Simulation summary

Hf2ZrNiSi4 [Pm] by DFT (PBEsol) → DOS near E_F (about ±0.2 eV) 0.495 states/eV per atom
CoMnB8 [#10], +3% biaxial strain in the (001) plane by vdW-DF-cx → DOS near E_F (about ±0.2 eV) 0.435 states/eV per atom, spin polarisation near the Fermi level -3.20 %, max. atomic spin moment m_s 0.538 Bohr magnetons